Computed values

ScHfRu2 [Fm-3m] was studied in r2SCAN+rVV10, where its bulk modulus equals 189 GPa.

Nb$_{14}$S$_{5}$ [Pnma] was studied in r2SCAN+rVV10, where its bulk modulus equals 201 GPa.

In experiments on Fe2SiO4 (Pnma), the bulk modulus is 132 GPa (fayalite (olivine), single crystal, 300 K, isothermal, K' fixed at 4, to 14.0 GPa, natural crystal with minor Mn and Mg, high-pressure X-ray diffraction). Within r2SCAN+rVV10, Fe2SiO4 [Pnma] is found to have a bulk modulus of 145 GPa.

AlNb$_{2}$B$_{6}$ [P6/mmm] was studied in r2SCAN, where its bulk modulus equals 247 GPa.

Within PBEsol, V$_{5}$Si$_{3}$ [I4/mcm] is found to have a bulk modulus of 209 GPa.

CdInGaO4 [Cmcm] was studied in r2SCAN, where its bulk modulus equals 155 GPa.

Cu2SnTe3 [Imm2] was studied in r2SCAN+rVV10, where its bulk modulus equals 54 GPa.

Ga$_{2}$Ni$_{2}$Ge [P$\bar{3}$m1] was studied in PBEsol, where its bulk modulus equals 139 GPa.

DySnSbO6 [P312] was studied in r2SCAN, where its bulk modulus equals 160 GPa.

Within r2SCAN+rVV10, Be$_{2}$CdTe$_{3}$ [Cc] is found to have a bulk modulus of 53 GPa.

Within r2SCAN+rVV10, YAgTe2 [P3m1] is found to have a bulk modulus of 49 GPa.

Within r2SCAN, Hf2Be2In [P4/mbm] is found to have a bulk modulus of 124 GPa.

Within r2SCAN+rVV10, BiRh$_{2}$Y$_{5}$ [I4/mcm] is found to have a bulk modulus of 64 GPa.

Te$_{2}$O$_{3}$F$_{2}$ [P$\bar{1}$] was studied in r2SCAN+rVV10, where its bulk modulus equals 34 GPa.

Bi$_{2}$PbNa [Cmm2] was studied in r2SCAN, where its bulk modulus equals 36 GPa.

Within r2SCAN+D4, TiTa2Se7 [C2/m] is found to have a bulk modulus of 44 GPa.

Within r2SCAN, Tb4GeSi3 [Pmm2] is found to have a bulk modulus of 93 GPa.

Within r2SCAN+rVV10, Sc$_{2}$YLiTe$_{4}$ [I4/mmm] is found to have a bulk modulus of 58 GPa.

Within r2SCAN, Cr7OsN16 [Pm] is found to have a bulk modulus of 250 GPa.

NbYN$_{2}$ [Pnma] was studied in r2SCAN, where its bulk modulus equals 223 GPa.

Within r2SCAN+U, YBiFe$_{6}$B$_{8}$O$_{24}$ [P2] is found to have a bulk modulus of 180 GPa.

Within r2SCAN, Ba2Ca4Co6I3 [P-6m2] is found to have a bulk modulus of 44 GPa.

Within r2SCAN, Rh$_{3}$Ca$_{2}$Sb [R$\bar{3}$m] is found to have a bulk modulus of 118 GPa.

ordered ZnGeSb$_{0.5}$P$_{1.5}$ [C2] was studied in r2SCAN+rVV10, where its bulk modulus equals 77 GPa.